DFT results

At the DFT (r2SCAN) level, the (30-31) surface of Fe3InSi2 [P6/mmm] shows a surface energy of 1.65 J/m^2.
According to DFT (r2SCAN), the (100) surface of CaZnSi3O8 [P-1] has a surface energy of 0.75 J/m^2.
At the DFT (r2SCAN) level, the (301) orthorhombic Sn2Sb2Se5 surface [#62] (remark: may be polar) shows a surface energy of 0.16 J/m^2.
At the DFT (r2SCAN) level, a (112)-oriented surface of orthorhombic zirconium cobalt germanide (ZrCoGe) [#62] shows a surface energy of 1.98 J/m^2.
According to DFT (r2SCAN), the (13-1) surface of Lu6Te2S [P21/c] has a surface energy of 0.98 J/m^2.
According to r²SCAN+rVV10, the (110) triclinic P4O7S surface [#2] has a surface energy of 0.16 J/m^2.
At the DFT (r2SCAN) level, the (221) surface of BaInO3 [Pm-3m] shows a surface energy of 0.85 J/m^2.
According to DFT (r2SCAN), a (010)-oriented surface of monoclinic lanthanum tungsten oxide (La2W3O12) [#15] has a surface energy of 0.49 J/m^2.
At the DFT (r2SCAN) level, the (011) double perovskite LiSm2OsO6 surface shows a surface energy of 1.17 J/m^2.
According to r²SCAN+rVV10, the (211) triclinic Ba3SrCa2W2O12 surface [#1] has a surface energy of 1.33 J/m^2.
At the DFT (r2SCAN) level, a (0001)-oriented surface of hexagonal cobalt niobium selenide (CoNb3Se6) [#182] shows a surface energy of 0.46 J/m^2.
According to DFT (r2SCAN), the (10-1) surface of SrMg3SnN4 [Cm] (remark: may be polar) has a surface energy of 1.53 J/m^2.
According to DFT (r2SCAN), a (201)-oriented surface of tetragonal scandium titanium iridium boride (Sc2TiIr5B2) [#127] has a surface energy of 2.37 J/m^2.
At the r²SCAN+rVV10 level, a (211)-oriented surface of cubic bismuth platinum selenide (BiPtSe) [#198] shows a surface energy of 0.81 J/m^2.
According to r²SCAN+rVV10, a (102)-oriented surface of tetragonal silver magnesium aluminum telluride (AgMg2AlTe4) [#121] has a surface energy of 0.47 J/m^2.
According to DFT (r2SCAN), a (10-11)-oriented surface of rhombohedral neodymium zinc germanide (Nd2Zn15Ge2) [#166] has a surface energy of 1.01 J/m^2.